- pristine (-111) facet of monoclinic-phase ZrO2, ordered monolayer of the thiol C12H23F3S (R-SH → RS* + H*, R = 12,12,12-trifluorododecyl, H* on a surface anion): optB88-vdW on rev-vdW-DF2 geometries (remark: not checked against measurements; a small difference, which magnifies errors; at one density or more, protons moved, so the layer isn't quite the equation's product) differential reaction energy per molecule from 2.25 to 4.51 molecules/nm² (negative = favorable) -1.7 eV
- bare Ta(110), ordered monolayer of the thiol C6H6S (R-SH → RS* + ½ H2, R = phenyl): BEEF-vdW on rev-vdW-DF2 geometries (remark: not checked against measurements; a small difference, which magnifies errors; at one density or more, a ring has leant over, and binds through its carbons; at one density or more, a packing with broken molecules is lower, so the layer may not last) differential reaction energy per molecule from 3.72 to 4.35 molecules/nm² (negative = favorable) -2.8 eV